DFT results

## PtCu2Al2 in P3m1, neutral Al vacancy (8-fold site), 30-atom cell
r2SCAN meta-GGA results
density of states within about 0.4 eV of the Fermi energy: 0.330 states/eV per atom

## La4BiAs2Te in P2/m, No. 10, neutral antisite bismuth on the tellurium sublattice, 32 atoms/cell
r2SCAN meta-GGA results
density of states within about 0.4 eV of the Fermi energy: 0.292 states/eV per atom

## Hf2NbC3 in P-3m1, No. 164
DFT (PBEsol) results
density of states within about 0.4 eV of the Fermi energy: 0.252 states/eV per atom

## Sn3Ge7Si2 in Cm, neutral Ge vacancy (site 2 of 7), 36-atom cell
HSE06 hybrid DFT results
density of states within about 0.4 eV of the Fermi energy: 0.142 states/eV per atom

## Ti2V2ZnAlC2 in Imm2
DFT-LDA results
density of states within about 0.4 eV of the Fermi energy: 0.533 states/eV per atom

## Ta3S2 in I4/mmm, No. 139, neutral oxygen interstitial, 25 atoms/cell
DFT-LDA results
density of states within about 0.4 eV of the Fermi energy: 0.581 states/eV per atom

## YNiAl3 in Pnma, No. 62
r²SCAN+rVV10 results
density of states within about 0.4 eV of the Fermi energy: 0.419 states/eV per atom

## Ti4RuNi3Si4 in Pm, No. 6, antimony atom occupying a silicon lattice site (site 4 of 4), 1 in every 8 substituted
r2SCAN meta-GGA results
density of states within about 0.4 eV of the Fermi energy: 0.621 states/eV per atom

## TaNbMo2C4 in Cm, No. 8
MS-B86bl results
density of states within about 0.4 eV of the Fermi energy: 0.524 states/eV per atom

## V2Se3 in P21/m, No. 11, phosphorus atom occupying a selenium lattice site (3-fold site), 1 in every 18 substituted
r²SCAN+SOC results
density of states within about 0.4 eV of the Fermi energy: 0.689 states/eV per atom

## SrNi4In2 in I4/mcm, No. 140, aluminum atom occupying an indium lattice site, 1 in every 8 substituted
HSE06 hybrid DFT results
density of states within about 0.4 eV of the Fermi energy: 0.489 states/eV per atom

## La2Ni4SbAs3 in P-4m2, Ga substituting for Sb, 1 in 4
r²SCAN+SOC results
density of states within about 0.4 eV of the Fermi energy: 0.542 states/eV per atom

## Ca2IrB in R3m, No. 160
r²SCAN+SOC results
density of states within about 0.4 eV of the Fermi energy: 0.580 states/eV per atom

## Ag3SiTe4 in I-42m, No. 121, iodine atom occupying a tellurium lattice site, 1 in every 16 substituted
DFT-LDA results
density of states within about 0.4 eV of the Fermi energy: 0.456 states/eV per atom

## Zr6MnS2 in P31m, No. 157
HSE06 hybrid DFT results
density of states within about 0.4 eV of the Fermi energy: 0.493 states/eV per atom
DOS spin polarization near E_F: 0.86 %
maximum site-projected spin moment: 2.919 μ_B

## ZrTaNb4W2S16 in Amm2, No. 38
GFN1-xTB (tight binding) results
density of states within about 0.4 eV of the Fermi energy: 0.704 states/eV per atom
ΔE_mix vs. Pmm2 TaNb2WS8 and Pmm2 ZrNb2WS8: -24.00 meV atom⁻¹